Calculated properties

| Compound | Symmetry | Method | Result |
|---|---|---|---|
| tetragonal CaCoSn₃ | I4mm | DFT (r2SCAN) | electrons per atom (filled shells, Co 3d) 8.1; band centre from the Fermi level (filled shells, Co 3d) -1.44 eV; electrons per atom (filled shells, Sn 5s) 1.6; band centre from the Fermi level (filled shells, Sn 5s) -7.27 eV; electrons per atom (filled shells, Sn 5p) 2.9; band centre from the Fermi level (filled shells, Sn 5p) -2.96 eV |
| Ni2Pt3Ag | P4/mmm | DFT (r2SCAN) | electrons per atom (filled shells, Ni 3d) 8.7; band centre from the Fermi level (filled shells, Ni 3d) -2.19 eV; electrons per atom (filled shells, Pt 5d) 9.1; band centre from the Fermi level (filled shells, Pt 5d) -3.34 eV; electrons per atom (filled shells, Ag 4d) 9.8; band centre from the Fermi level (filled shells, Ag 4d) -4.49 eV |
| cubic ScHfRuRh | F-43m | DFT (r2SCAN) | electrons per atom (filled shells, Sc 3d) 1.8; band centre from the Fermi level (filled shells, Sc 3d) -2.79 eV; electrons per atom (filled shells, Hf 5d) 2.8; band centre from the Fermi level (filled shells, Hf 5d) -3.06 eV; electrons per atom (filled shells, Ru 4d) 7.5; band centre from the Fermi level (filled shells, Ru 4d) -2.59 eV |
| ZrTi2Pd9 | P4/mmm | DFT (r2SCAN) | electrons per atom (filled shells, Zr 4d) 2.8; band centre from the Fermi level (filled shells, Zr 4d) -3.89 eV; electrons per atom (filled shells, Ti 3d) 2.7; band centre from the Fermi level (filled shells, Ti 3d) -3.13 eV; electrons per atom (filled shells, Pd 4d) 9.3; band centre from the Fermi level (filled shells, Pd 4d) -3.91 eV |
| C13H8N2O5 | Fdd2 | r2SCAN+rVV10 | electrons per atom (filled shells, N 2p) 1.9; band centre from the valence band top (filled shells, N 2p) -7.47 eV |
| Na4SrSb2 | R-3m | r2SCAN+rVV10 | electrons per atom (filled shells, Sb 5s) 1.7; band centre from the valence band top (filled shells, Sb 5s) -8.11 eV; electrons per atom (filled shells, Sb 5p) 4.8; band centre from the valence band top (filled shells, Sb 5p) -1.21 eV |
| HfNiSb | P-6m2 | DFT (r2SCAN) | electrons per atom (filled shells, Sb 5p) 3.7; band centre from the Fermi level (filled shells, Sb 5p) -4.36 eV |
| trigonal NpPtPH | P3m1 | DFT (r2SCAN) | electrons per atom (filled shells, Np 6d) 2.3; electrons per atom (filled shells, Np 5f) 4.2; band centre from the Fermi level (filled shells, Np 5f) -0.74 eV; electrons per atom (filled shells, Pt 5d) 8.8; band centre from the Fermi level (filled shells, Pt 5d) -4.31 eV; electrons per atom (filled shells, P 3p) 3.6 |
| monoclinic BaGdF₅ | C2/c | DFT (r2SCAN) | electrons per atom (filled shells, Ba 5p) 5.9; band centre from the valence band top (filled shells, Ba 5p) -8.54 eV; electrons per atom (filled shells, Gd 5d) 1.0; band centre from the valence band top (filled shells, Gd 5d) -2.25 eV; electrons per atom (filled shells, Gd 4f) 7.1; band centre from the valence band top (filled shells, Gd 4f) -0.65 eV |
| tetragonal La₂MgPd₃Ga₄ | P-4m2 | DFT (r2SCAN) | electrons per atom (filled shells, La 5d) 2.1; band centre from the Fermi level (filled shells, La 5d) -2.19 eV; electrons per atom (filled shells, La 4f) 0.2; band centre from the Fermi level (filled shells, La 4f) -1.59 eV; electrons per atom (filled shells, Pd 4d) 9.2; band centre from the Fermi level (filled shells, Pd 4d) -3.32 eV |
| orthorhombic HfTa₁₄Nb | Cmmm | DFT (r2SCAN) | electrons per atom (filled shells, Hf 5d) 3.1; band centre from the Fermi level (filled shells, Hf 5d) -1.76 eV; electrons per atom (filled shells, Ta 5d) 4.0; band centre from the Fermi level (filled shells, Ta 5d) -1.69 eV; electrons per atom (filled shells, Nb 4d) 4.4; band centre from the Fermi level (filled shells, Nb 4d) -1.63 eV |
| tetragonal LaCoAs₂ | P4/nmm | DFT (r2SCAN) | electrons per atom (filled shells, La 5d) 2.2; electrons per atom (filled shells, La 4f) 0.2; band centre from the Fermi level (filled shells, La 4f) -1.88 eV; electrons per atom (filled shells, Co 3d) 7.9; band centre from the Fermi level (filled shells, Co 3d) -2.03 eV; electrons per atom (filled shells, As 4s) 1.6 |
| rhombohedral Zr₃Fe₈Al | R3m | DFT (r2SCAN) | electrons per atom (filled shells, Zr 4d) 3.2; band centre from the Fermi level (filled shells, Zr 4d) -2.30 eV; electrons per atom (filled shells, Fe 3d) 6.8; band centre from the Fermi level (filled shells, Fe 3d) -2.40 eV; electrons per atom (filled shells, Al 3p) 2.6; band centre from the Fermi level (filled shells, Al 3p) -3.23 eV |
| CaBi7Ti6O24 | P1 | DFT (r2SCAN) | electrons per atom (filled shells, Bi 6s) 1.7; band centre from the valence band top (filled shells, Bi 6s) -8.39 eV; electrons per atom (filled shells, Bi 6p) 1.3; band centre from the valence band top (filled shells, Bi 6p) -3.99 eV; electrons per atom (filled shells, Ti 3d) 2.0; band centre from the valence band top (filled shells, Ti 3d) -3.49 eV |
| monoclinic La₄N₂S₃ | C2/m | r2SCAN+rVV10 | electrons per atom (filled shells, La 5d) 1.7; band centre from the valence band top (filled shells, La 5d) -2.39 eV; electrons per atom (filled shells, La 4f) 0.2; band centre from the valence band top (filled shells, La 4f) -1.05 eV; electrons per atom (filled shells, N 2p) 3.8; band centre from the valence band top (filled shells, N 2p) -0.86 eV |
| Rb4Pu3ZrS8 | R-3m | r2SCAN+rVV10 | electrons per atom (filled shells, Rb 4p) 6.0; band centre from the Fermi level (filled shells, Rb 4p) -12.54 eV; electrons per atom (filled shells, Pu 6d) 2.0; electrons per atom (filled shells, Pu 5f) 5.4; band centre from the Fermi level (filled shells, Pu 5f) -1.05 eV; electrons per atom (filled shells, Zr 4d) 2.5 |
| triclinic Y₄MgV₃O₁₂ | P-1 | r2SCAN+U | electrons per atom (filled shells, Y 4d) 1.2; band centre from the valence band top (filled shells, Y 4d) -4.66 eV; electrons per atom (filled shells, V 3d) 3.1; band centre from the valence band top (filled shells, V 3d) -3.04 eV; electrons per atom (filled shells, O 2p) 5.0; band centre from the valence band top (filled shells, O 2p) -4.12 eV |
| monoclinic K₃LaTh₂Te₆ | C2/m | r2SCAN+rVV10 | electrons per atom (filled shells, K 3p) 6.0; band centre from the Fermi level (filled shells, K 3p) -15.43 eV; electrons per atom (filled shells, La 5d) 2.0; electrons per atom (filled shells, La 4f) 0.2; band centre from the Fermi level (filled shells, La 4f) -2.83 eV; electrons per atom (filled shells, Th 6d) 2.6 |
| cubic La₃Rh₄Sn₁₃ | Pm-3n | DFT (r2SCAN) | electrons per atom (filled shells, Sn 5s) 1.5; band centre from the Fermi level (filled shells, Sn 5s) -7.31 eV; electrons per atom (filled shells, Sn 5p) 2.5; band centre from the Fermi level (filled shells, Sn 5p) -3.08 eV |
| rhombohedral Cs₄Y₃UTe₈ | R-3m | r2SCAN+rVV10 | electrons per atom (filled shells, Te 5s) 1.7; band centre from the valence band top (filled shells, Te 5s) -11.34 eV; electrons per atom (filled shells, Te 5p) 4.8; band centre from the valence band top (filled shells, Te 5p) -2.80 eV |
| orthorhombic TiTa₅Mn₆ | Cmmm | DFT (r2SCAN) | electrons per atom (filled shells, Ti 3d) 2.9; band centre from the Fermi level (filled shells, Ti 3d) -1.81 eV; electrons per atom (filled shells, Ta 5d) 4.0; band centre from the Fermi level (filled shells, Ta 5d) -2.54 eV; electrons per atom (filled shells, Mn 3d) 6.0; band centre from the Fermi level (filled shells, Mn 3d) -1.57 eV |
| tetragonal PuSbOSe₂ | P4/nmm | r2SCAN+rVV10 | electrons per atom (filled shells, Pu 6d) 1.4; band centre from the Fermi level (filled shells, Pu 6d) -4.59 eV; electrons per atom (filled shells, Pu 5f) 5.1; band centre from the Fermi level (filled shells, Pu 5f) -1.39 eV; electrons per atom (filled shells, Sb 5s) 1.9; band centre from the Fermi level (filled shells, Sb 5s) -9.22 eV |
| tetragonal Pd₅AgP | P4/mmm | DFT (r2SCAN) | electrons per atom (filled shells, Pd 4d) 9.3; band centre from the Fermi level (filled shells, Pd 4d) -2.73 eV; electrons per atom (filled shells, Ag 4d) 9.8; band centre from the Fermi level (filled shells, Ag 4d) -4.17 eV; electrons per atom (filled shells, P 3p) 3.3; band centre from the Fermi level (filled shells, P 3p) -5.52 eV |
| orthorhombic Ti₆VRu₅ | Immm | DFT (r2SCAN) | electrons per atom (filled shells, Ti 3d) 2.8; band centre from the Fermi level (filled shells, Ti 3d) -2.46 eV; electrons per atom (filled shells, V 3d) 3.9; band centre from the Fermi level (filled shells, V 3d) -1.80 eV; electrons per atom (filled shells, Ru 4d) 7.4; band centre from the Fermi level (filled shells, Ru 4d) -2.94 eV |